Computed values

When zero-dimensional perovskite Br6Cs4Pb (space group R-3c) is calculated with r2SCAN+rVV10, the rms displacement of Cs along c at 298 K is 0.171 Å, the rms displacement of Cs perpendicular to c at 298 K is 0.188 Å, the rms displacement of Pb along c at 298 K is 0.138 Å, the rms displacement of Pb perpendicular to c at 298 K is 0.147 Å, the rms displacement of Br along c at 298 K is 0.172 Å and the rms displacement of Br perpendicular to c at 298 K is 0.177 Å.
We ran r2SCAN with spin–orbit coupling on BiAl2Se4 (space group P4/nnc) and found that its ratio of a-axis electrical conductivity to relaxation time at 900 K without doping is 0.00014 ×10¹⁸ per Ω m s and its relaxation-time-normalized electrical conductivity of the undoped crystal parallel to the c axis at 900 K is 9.8e-05 ×10¹⁸ per Ω m s.